DFT results

At the PBEsol ΔSCF on r2SCAN+rVV10 geometries level, an F atom (bonded to C of the surface) of reacted F2 (split into CH3F (with CH3 from the slab, with no bond to the surface) and F (on Si)) on CH₃-terminated α-cristobalite SiO₂(101) (4.9 Si-CH₃/nm²) (surface coverage 0.61 nm⁻²) (remark: not checked against measurements; other products may be lower) shows a F 1s core-level shift with respect to F bound to another F in gaseous F₂ of -5.32 eV.